First-principles data

Ni2Si on Si (110), with Bi segregation; DFT-r2SCAN; interface energy 1.24 J/m²
Rh on In2AsP (110); DFT-r2SCAN; interface energy -0.55 J/m²
Y on CdTe(001); DFT-r2SCAN; interface energy -2.34 J/m²
TiSi on H-terminated diamond (100); DFT-r2SCAN; interface energy 1.99 J/m²
RhSn2 on InAs (110); DFT-r2SCAN; interface energy 0.80 J/m²
ScAl3 on SiGe (110); DFT-r2SCAN; interface energy 0.62 J/m²
Gd3Si5 on Si (111), with Bi segregation; DFT-r2SCAN; interface energy 0.71 J/m²
PtSn on diamond (110); DFT-r2SCAN; interface energy 4.33 J/m²
Zn on AlP(110); DFT-r2SCAN; interface energy 0.89 J/m²
Ta2Si on Si (100), with Au segregation; DFT-r2SCAN; interface energy 1.33 J/m²
ScNi2Ga on diamond (111); DFT-r2SCAN; interface energy 2.71 J/m²
IrGa on H-terminated diamond (110); DFT-r2SCAN; interface energy 0.37 J/m²
ScB12 on InP (110); DFT-r2SCAN; interface energy 1.63 J/m²
Ti on ZnTe (001); DFT-r2SCAN; interface energy 0.16 J/m²
ScAg on Ge (100); DFT-r2SCAN; interface energy -1.05 J/m²
ScCu on InP (110); DFT-r2SCAN; interface energy -1.56 J/m²
Ta2Ni on SiGe (110); DFT-r2SCAN; interface energy 0.49 J/m²
VRh3 on H-terminated diamond (100); DFT-r2SCAN; interface energy 2.81 J/m²
Au3In on Si (110); DFT-r2SCAN; interface energy 0.45 J/m²
NbGe2 on diamond (110); DFT-r2SCAN; interface energy 3.75 J/m²
Co2Si on SiGe (100); DFT-r2SCAN; interface energy 0.99 J/m²
ZrNi2Si2 on ZnO (000-1); DFT-r2SCAN; interface energy -1.55 J/m²
WSi2 on 3C-SiC(110); DFT-r2SCAN; interface energy 2.70 J/m²
GdB2 on ZnO(10-10); DFT-r2SCAN; interface energy -1.78 J/m²